When a gallium-for-silicon substitution in beta-Si3N4 in #176 (charge state -1) is calculated with HSE (remark: its small supercell probably lowers the symmetry), the Ga self-force constant along the softest principal axis is 21.6 eV/Å², the Ga self-force constant in the principal direction of intermediate stiffness is 24.0 eV/Å² and the on-site IFC of Ga (stiffest axis) is 27.5 eV/Å².